First-principles data

Calculations on a surface Mo atom (bonded to 10 Mo, and to Hf of the adsorbate; 0.1 Å below the adsorbate-free surface's top heavy atom) beside intact adsorbed Hf(OtBu)4 on clean Mo(110) (coverage = 0.65/nm2) with RPBE ΔSCF on r2SCAN+rVV10 geometries (remark: its lab check passed, but had no case like this) yield a Mo 3d5/2 core-level binding energy relative to EF (calibrated against one experimental peak) of 227.42 eV and a Mo 3d5/2 core-level shift with respect to the substrate line of -0.47 eV.